First-principles data

At the hybrid DFT (HSE06) level, LiBeAs in P4/nmm shows a calculated maximum gap around the Fermi energy of 1.645 eV and a calculated gap between the highest occupied and lowest unoccupied levels of 1.645 eV.